DFT results

SG4 predicts that YSn₂ (Fddd, #70) has a D(E) averaged from about 0.4 eV below to about 0.4 eV above EF of 0.481 states/eV per atom. r²SCAN predicts that neutral antisite Mg on the Y sublattice (MgY) in Mg₃Y₃IrAgCu (P3, #143) (27-site supercell) has a D(E) averaged from about 0.4 eV below to about 0.4 eV above EF of 0.662 states/eV per atom. HISS gives a substitutional Pt impurity at the Pd site (PtPd) in Pd₂AgZn (Fm3̄m, #225) (substitution level 1/16) a D(E) averaged from about 0.4 eV below to about 0.4 eV above EF of 0.170 states/eV per atom. r2SCAN+D3(BJ) predicts that Ca₃Au₉Sn₂ (C2/m, #12) has a D(E) averaged from about 0.4 eV below to about 0.4 eV above EF of 0.352 states/eV per atom. PBEsol predicts that Al substituting for Mg in CaMg4Pd2 (P42/mnm) (1 in 16) has a D(E) averaged from about 0.4 eV below to about 0.4 eV above EF of 0.424 states/eV per atom. HSE06 gives a substitutional Ta impurity at the vanadium site (Ta_V) (10-fold site) in VNi (Pnma, #62) (substitution level 1/16) a D(E) averaged from about 0.4 eV below to about 0.4 eV above EF of 0.572 states/eV per atom. PBEsol predicts that a substitutional Mn impurity at the Ti site (MnTi) (next to 1 C and 5 O) in Ti₄CO₅ (P1̄, #2) (substitution level 1/12) has a D(E) averaged from about 0.4 eV below to about 0.4 eV above EF of 0.376 states/eV per atom, a spin polarization near the Fermi level of 7.08 %, a net spin magnetization integrated over the cell of 4.185 μB and a maximum local spin moment of 3.453 μB. HSE06 predicts that a substitutional Pb impurity at the Nb site (PbNb) (4-fold site) in Nb₅Si₃ (Fmmm, #69) (substitution level 1/20) has a D(E) averaged from about 0.4 eV below to about 0.4 eV above EF of 0.350 states/eV per atom. HSE06 predicts that RbCuF₃ (P4/mbm, #127) has a D(E) averaged from about 0.4 eV below to about 0.4 eV above EF of 0.188 states/eV per atom. LDA predicts that PtSe₂ (Pa3̄, #205) has a D(E) averaged from about 0.4 eV below to about 0.4 eV above EF of 0.593 states/eV per atom. PBEsol predicts that TaNbMo₁₀ (C2/m, #12) has a D(E) averaged from about 0.4 eV below to about 0.4 eV above EF of 0.559 states/eV per atom, a VRH shear modulus G of 121.9 GPa, a modulus of elasticity (Hill average) of 317.4 GPa, a highest phonon frequency at q = 0 for the cell used in the calculation of 255.9 cm-1, a ΔE_mix vs. P3̄m1 TaMo₅ and P3̄m1 NbMo₅ of -0.107 meV/atom and a Poisson's ratio from the Hill-averaged bulk and shear moduli of 0.302. PBEsol predicts that Hf₄Zn₅GaAl₆ (Cm, #8) (two widely spaced dopants) (remark: doubtful: the average over energy may be far from the value at the Fermi level itself, and can even change the other way) has a D(E) averaged from about 0.4 eV below to about 0.4 eV above EF of 0.273 states/eV per atom. PBEsol predicts that neutral interstitial H (Hᵢ) in Sc₄Pt₃Ag (R3̄m, #166) (32-site supercell) has a D(E) averaged from about 0.4 eV below to about 0.4 eV above EF of 0.682 states/eV per atom. HSE06 predicts that neutral antisite Pt on the Sn sublattice (PtSn) in NbPt₆Sn (P4/mmm, #123) (32-site supercell) has a D(E) averaged from about 0.4 eV below to about 0.4 eV above EF of 0.325 states/eV per atom. r2SCAN+rVV10 gives a neutral Pt monovacancy (VPt) (next to 2 Mo, 6 Ni and 4 Pt) in MoPt₆Ni₅ (Cmmm, #65) (36-site supercell) a D(E) averaged from about 0.4 eV below to about 0.4 eV above EF of 0.900 states/eV per atom, a spin polarization near the Fermi level of -39.14 %, a net spin magnetization integrated over the cell of 12.1 μB and a maximum local spin moment of 0.911 μB. HSEsol predicts that Y substituting for Ca in CaCu2Zn3 (P6/mmm) (1 in 6) has a D(E) averaged from about 0.4 eV below to about 0.4 eV above EF of 0.379 states/eV per atom. MS-B86bl gives Ba₂LuWO₆ (Fm3̄m, #225) a D(E) averaged from about 0.4 eV below to about 0.4 eV above EF of 0.307 states/eV per atom. LAK gives a neutral Al monovacancy (VAl) in ScAl₂P₃ (P6̄m2, #187) (24-site supercell) a D(E) averaged from about 0.4 eV below to about 0.4 eV above EF of 0.443 states/eV per atom. PBEsol predicts that a neutral Au vacancy (next to 3 Au and 11 Nb) in Nb13Au3 (Amm2) (32-atom cell) has a D(E) averaged from about 0.4 eV below to about 0.4 eV above EF of 0.912 states/eV per atom. PBEsol predicts that Mg substituting for Ta in rock-salt TaC (Fm-3m) (1 in 16) (remark: doubtful) has a D(E) averaged from about 0.4 eV below to about 0.4 eV above EF of 0.322 states/eV per atom. PBEsol gives Ti3V2C5 (C2/m) a D(E) averaged from about 0.4 eV below to about 0.4 eV above EF of 0.342 states/eV per atom, a VRH shear modulus G of 210.9 GPa, a modulus of elasticity (Hill average) of 509.9 GPa, a Poisson's ratio from the Hill-averaged bulk and shear moduli of 0.209, a longitudinal sound speed in the polycrystalline material of 10.29 km s⁻¹ and a transverse elastic wave velocity in the polycrystal of 6.246 km s⁻¹. r²SCAN gives Al substituting for Zn in PtAu2Zn (P4mm) (1 in 8) a D(E) averaged from about 0.4 eV below to about 0.4 eV above EF of 0.295 states/eV per atom. r²SCAN predicts that a neutral Co monovacancy (VCo) in Co₂AuSe₄ (I4₁/amd, #141) (28-site supercell) has a D(E) averaged from about 0.4 eV below to about 0.4 eV above EF of 0.500 states/eV per atom. HSE06 gives a substitutional Sr impurity at the Zr site (SrZr) in ZrSi₂ (C2/c, #15) (substitution level 1/10) a D(E) averaged from about 0.4 eV below to about 0.4 eV above EF of 0.161 states/eV per atom. LAK gives BaIrS₂ (Cmcm, #63) a D(E) averaged from about 0.4 eV below to about 0.4 eV above EF of 0.434 states/eV per atom. HSE06 predicts that La₂PtNi₃As₄ (C222, #21) has a D(E) averaged from about 0.4 eV below to about 0.4 eV above EF of 0.342 states/eV per atom. vdW-DF2 predicts that CuZn₂GaSe₄ (R3m, #160) has a D(E) averaged from about 0.4 eV below to about 0.4 eV above EF of 0.221 states/eV per atom. HSE06 gives La2PdRh (Pm) a D(E) averaged from about 0.4 eV below to about 0.4 eV above EF of 0.505 states/eV per atom and a ΔE_mix vs. Cmcm LaRh and Cmcm LaPd of -13.69 meV/atom. r²SCAN gives a substitutional Zn impurity at the Sn site (ZnSn) in SrCaNi₄Sn₂ (P6̄m2, #187) (12.5% Zn doping) a D(E) averaged from about 0.4 eV below to about 0.4 eV above EF of 0.627 states/eV per atom. LDA predicts that a neutral Y monovacancy (VY) (6-fold site) in Y₄GaN₃ (P6₃/mmc, #194) (48-site supercell) (remark: doubtful) has a D(E) averaged from about 0.4 eV below to about 0.4 eV above EF of 0.319 states/eV per atom. HSE12s gives Y₃SnTe₂ (C2/c, #15) a D(E) averaged from about 0.4 eV below to about 0.4 eV above EF of 0.277 states/eV per atom. HSE06 predicts that a neutral C vacancy in Mg2Sc6CO (Fm-3m) (40-atom cell) (remark: doubtful: the average over energy may be far from the value at the Fermi level itself, and can even change the other way) has a D(E) averaged from about 0.4 eV below to about 0.4 eV above EF of 0.491 states/eV per atom.